DFT results

With PBEsol, we obtain for a 3-atom Zn cluster on the bare ZrN(100) surface (lowest-energy isomer identified, without surface reaction) (remark: the same calculation in r2SCAN+rVV10 missed its lab check; the program warned about an electronic state) an energy to remove one atom from the cluster as an isolated adatom of 0.44 eV.
Calculations on Fe_6 on α-cristobalite SiO2(101) with 4.9 F/nm² (lowest-energy isomer identified, without surface reaction) with r2SCAN+rVV10 (remark: this method missed its lab check; rests on an intact structure that is metastable against reacting with the surface) yield an energy to remove one atom from the cluster as an isolated adatom of 3.56 eV, an energy to split into supported clusters of 4 and 2 atoms of 4.46 eV and an energy to split into supported clusters of 3 and 3 atoms of 5.11 eV.